Simulation summary

When Cd3STe2 (P3m1) is calculated with PET-OMAD-S+D3(BJ) (machine-learned potential), the ΔH_f is -0.36 eV per atom.
When cubic CsO4Cl (F-43m) (+1% uniaxial strain along [110]) is calculated with GW (G0W0@PBE), the theoretical direct gap E_g,dir is 8.524 eV.
When Li8HfO6 (R-3, No. 148) (uniaxial strain ε = +3% along [0001]) is calculated with DFT-PBE, the a is 5.456 angstrom, the unit cell dimension c is 15.95 angstrom, the mass per unit volume is 3.998 g/cm^3, the average nearest-neighbor distance is 1.945 angstrom, the shortest center-to-vertex distance in the Li coordination polyhedron is 1.897 angstrom and the distance from Li to its farthest first-shell neighbor is 2.145 angstrom.
We ran SevenNet-l3i5 (machine-learned potential) on CoFe (P-6m2) (-1.5% biaxial strain in the (0001) plane, other dimensions held) and found that its wavenumber of the lowest-lying optical phonon at the Brillouin zone centre (negative if imaginary) is 143.7 cm⁻¹.
When MgZnCl4 (C2/m) is calculated with PBEsol+D3 (remark: without LO-TO splitting), the highest-frequency Γ mode without LO–TO splitting is 343 cm⁻¹.
We ran WC on Na2ZnGe (Cmcm, No. 63) (shear strain of +2.4% between the [010] and [100] directions) (remark: doubtful) and found that its electronic DOS in a window of about ±0.2 eV centered on the Fermi energy is 0.088 states/eV per atom.
We ran DFT-PBEsol on ordered Sn0.25Si0.75 (R-3m, No. 166) and found that its bulk modulus B_0 is 75 GPa.
We ran SCAN on CuGaBr4 (C2/m) (remark: doubtful) and found that its hole effective mass m_h* harmonically averaged over directions is 1.629 m0.
When a sheet of WMoS4 (+3.2% uniaxial strain along a shortest lattice vector, other dimensions held) is calculated with HSE06@PBE, the E_vac − E_CBM is 3.87 eV.
We ran HSE06@PBE on HfSiO4 (F-43m) (-1% biaxial strain in the (001) plane) and found that its theoretical bandgap energy is 6.37 eV. As measured, unstrained HfSiO4 (amorphous) has a band gap of 6.0 eV.
When ZnTiWO6 (Cm, No. 8) (uniaxial strain ε = +1% along [100]) is calculated with PET-OMat-S+D3(BJ) (machine-learned potential), the strain energy per atom is 0.551 meV per atom and the tension-positive uniaxial stress is 1.466 GPa.
We ran DFT-PBE on BiCu2InO4 (P2/m, No. 10) and found that its elastic Debye temperature θ_D is 271.3 K.
We ran DFT (LDA) on Sn3CuO4 (P4mm, No. 99) (remark: doubtful: the run may have ended in a false, metastable or unconverged electronic or spin state) and found that its electronic DOS in a window of about ±0.2 eV centered on the Fermi energy is 0.352 states/eV per atom, its spin polarization near the Fermi level is 4.07 % and its highest spin moment of any atom is 0.164 μ_B.
We ran DFT-PBE on TaW2 (Fmmm, No. 69) and found that its wavenumber of the lowest-lying optical phonon at the Brillouin zone centre (negative if imaginary) is 116.0 cm⁻¹.
When LuBiAl2O6 (P4/mmm, No. 123) (2.5 GPa) is calculated with DFT-PBE (remark: without LO-TO splitting), the highest-frequency Γ mode without LO–TO splitting is 791 cm⁻¹.
We ran mBJ on Hf3ZrO8 (P-4m2) and found that its conduction-band effective mass is 1.72 m0.
We ran DFT-PBEsol on Ag5NBr2 (R-3m) (on the lattice of Ag5NI2) and found that its average nearest-neighbor distance is 2.553 angstrom and its mean bond length between the Br site and its 7 nearest neighbours is 3.043 angstrom.
When SrTi2ZrO6 (P4/mmm, No. 123) (8 GPa) is calculated with DFT-PBEsol, the cell volume per atom is 11.0 A^3/atom.
When MgZn2O3 (Cmc2_1, No. 36) ((010) in-plane biaxial strain of +2%) is calculated with PET-OMAD-S+D3(BJ) (machine-learned potential), the strain energy per atom is 5.131 meV per atom and the avg. in-plane stress (+ = tension) is 3.506 GPa.
We ran DFT-PBE on a two-dimensional structure of ordered ReS1.5Se0.5 and found that its electronic DOS in a window of about ±0.2 eV centered on the Fermi energy is 0.253 states/eV per atom.
When In5GaAl2N8 (Cm, No. 8) ((001) in-plane biaxial strain of -1.2%) is calculated with HSE06@PBE, the theoretical bandgap energy is 1.58 eV.
When HfTiSiGe (Pm, No. 6) ((001) in-plane biaxial strain of -1%) is calculated with MACE-MPA-0 (machine-learned potential), the cell volume per atom is 16.4 A^3/atom.
We ran DFT-PBE on CdSnO3 (R32) (-1.5% biaxial strain in the (11-20) plane) (remark: doubtful) and found that its hole effective mass m_h* harmonically averaged over directions is 1.399 m0.
When AgScSSe (Cc, No. 9) is calculated with PET-OMat-S (machine-learned potential), the Hill shear modulus is 8.54 GPa, the modulus of elasticity (Hill average) is 24.25 GPa, the Poisson's ratio from the Hill-averaged bulk and shear moduli is 0.420, the polycrystalline P-wave velocity is 3.858 km/s, the polycrystalline transverse sound velocity is 1.431 km/s and the elastic Debye temperature θ_D is 162.7 K.